Computed values

crystal, symmetry, case, functional, remark, surface energy [J/m²]
Fe4Pt, I4/m, (310) surface, DFT (r2SCAN), -, 2.26
As2 Ni2 O8 Sr1 (112), No. 110, -, r2SCAN+U, perhaps lowered by a distortion, 1.11
Si4 W3 (001), No. 139, -, r2SCAN+rVV10, -, 2.92
Ir1 O4 Sr2 (211), No. 139, -, DFT (r2SCAN), -, 1.04
Li2(BF4)F, I41/amd, (110) surface, DFT (r2SCAN), -, 0.38
C4 Si1 V6 (130), No. 63, -, DFT (r2SCAN), -, 1.74
Al1 La1 Si2 (101̄2), No. 164, -, DFT (r2SCAN), -, 0.78
C3 Sn1 Ti4 (101̄0), No. 194, -, r2SCAN+rVV10, -, 2.27
Co2Ni5, C2/c, (010) surface, DFT (r2SCAN), -, 2.31
Ca1 Cu2 Sn2 (103), No. 129, -, DFT (r2SCAN), -, 0.85
Sc3Te, Cmcm, (130) surface, r2SCAN+rVV10, -, 1.13
Au1 O6 Sc3 (11̄0), No. 2, -, r2SCAN+rVV10, -, 1.32
Cu8 Ga7 In1 O16 (201̄), No. 12, -, DFT (r2SCAN), -, 0.82
L10 FePt, P4/mmm, (102) surface, DFT (r2SCAN), -, 2.23
Ac1 Ag1 (110), No. 221, -, DFT (r2SCAN), -, 0.75
Bi1 Rh1 Te1 (201), No. 198, -, DFT (r2SCAN), -, 0.94
Ag8 Ba16 La1 O32 Sc7 (310), No. 139, -, DFT (r2SCAN), -, 0.89
BaZr(AsO4)2, C2/m, (11-2) surface, r2SCAN+rVV10, -, 0.76
Mo3 O8 Zn2 (101̄0), No. 186, -, r2SCAN+U, -, 1.93
Mo15 O48 Se1 Y16 (11̄1), No. 2, -, r2SCAN+U, -, 1.37
B1 Ba1 Bi1 O4 (001), No. 62, -, r2SCAN+rVV10, -, 0.57
antiperovskite La₃PbC (100), -, -, r2SCAN+rVV10, -, 0.89
Ge1 K1 Sb1 (101̄0), No. 186, -, DFT (r2SCAN), -, 0.48
Pd5BiAs, R-3, (11-20) surface, DFT (r2SCAN), -, 1.02